DFT results

formula; symmetry; system; theory; remark; result
(001) monoclinic YAl3O6 surface; C2/c, #15; 10.2 Å thick film; DFT (PBEsol); -; ionization potential (IP) 6.3 eV
(100) marcasite-type osmium ditelluride surface; -; 10.5 Å thick film; MS-PBEl; -; calculated band gap 0.0 eV
TiNbPdZn; P4mm; -; r2SCAN+D3(BJ); -; mean atomic volume 15 Å³/atom
In2Ga2AlSb5; I-4m2; Si substituting for Ga, 1 in 6; N12; doubtful: it includes the strain energy of another functional's geometry; ΔE_sub 1.3 eV